1. tetragonal MnGaGe (space group P4/nmm), -1.6% [100] uniaxial strain: MACE-MPA-0 (machine-learned potential) volume 14.8 Å³ per atom
2. tetragonal In$_{4}$BiSb$_{3}$ (space group I4mm), at p = 1 GPa: r²SCAN volume 29.4 Å³ per atom
3. orthorhombic ZnNiO$_{2}$ (space group Pmmm): N12 volume 9.1 Å³ per atom
4. tetragonal LaNiAs (space group I4$_{1}$md): r2SCAN+rVV10 volume 20.3 Å³ per atom
5. trigonal AlSbSiSe (space group P3m1): r2SCAN+D4 volume 27.2 Å³ per atom
6. orthorhombic Ti$_{3}$Ta$_{6}$MoW$_{2}$ (space group Immm): r²SCAN volume 17.2 Å³ per atom
7. cubic RaTe (space group Fm$\bar{3}$m): PET-MAD-S 1.6+D3(BJ) (machine-learned potential) volume 47.1 Å³ per atom
8. tetragonal YRu$_{2}$Ga$_{2}$C (space group P4/mmm): r²SCAN volume 15.2 Å³ per atom
9. orthorhombic Cd$_{4}$BeSe$_{2}$Te$_{3}$ (space group Imm2): GGA-PBEsol volume 29.1 Å³ per atom
10. tetragonal SrRu$_{2}$SiGe (space group I4mm): vdW-DF2 volume 20.6 Å³ per atom
11. orthorhombic ScAl$_{2}$N$_{3}$ (space group Imm2): SCAN+rVV10 volume 11.6 Å³ per atom
12. Ge2Sn (space group Imm2): GFN1-xTB (tight binding) volume 26.7 Å³ per atom